[DFT-PBEsol] CsKS in Pnma (remark: without LO-TO splitting): highest phonon wavenumber at q = 0 (without LO–TO splitting) = 188 cm⁻¹
[HISS] NiAg in Pmma, orthorhombic (remark: doubtful: the cell isn't fully relaxed; without LO-TO splitting): highest phonon wavenumber at q = 0 (without LO–TO splitting) = 196 cm⁻¹
[DFT-PBEsol] ZrFeSi in P4/nmm, tetragonal (remark: without LO-TO splitting): highest phonon wavenumber at q = 0 (without LO–TO splitting) = 418 cm⁻¹
[HSE12s] Pt2Tl3 in P-3m1, trigonal (remark: without LO-TO splitting): highest phonon wavenumber at q = 0 (without LO–TO splitting) = 146 cm⁻¹
[DFT (LDA)] NaCl-type ytterbium arsenide (remark: without LO-TO splitting): highest phonon wavenumber at q = 0 (without LO–TO splitting) = 179 cm⁻¹
[PET-OMat-S (machine-learned potential)] HgMgSeTe in P-4m2, tetragonal (remark: without LO-TO splitting): highest phonon wavenumber at q = 0 (without LO–TO splitting) = 276 cm⁻¹
[MACE-MPA-0 (machine-learned potential)] Hf2W2C3 in C2/m, monoclinic (remark: without LO-TO splitting): highest phonon wavenumber at q = 0 (without LO–TO splitting) = 666 cm⁻¹
[DFT-HSE06] In3S4 in P-43m, cubic (remark: without LO-TO splitting): highest phonon wavenumber at q = 0 (without LO–TO splitting) = 272 cm⁻¹
[MACE-MPA-0 (machine-learned potential)] Cu4PtNi in Pm, monoclinic (remark: without LO-TO splitting): highest phonon wavenumber at q = 0 (without LO–TO splitting) = 231 cm⁻¹
[SevenNet-0 (machine-learned potential)] BaAuPdGe2 in I-4m2 (remark: without LO-TO splitting): highest phonon wavenumber at q = 0 (without LO–TO splitting) = 151 cm⁻¹
[SevenNet-0 (machine-learned potential)] In5BN5As in Cm, monoclinic (remark: without LO-TO splitting): highest phonon wavenumber at q = 0 (without LO–TO splitting) = 1670 cm⁻¹
[DFT-PBEsol] Sr2Ni4Mg3Zn3 in P6/mmm, hexagonal (remark: without LO-TO splitting): highest phonon wavenumber at q = 0 (without LO–TO splitting) = 399 cm⁻¹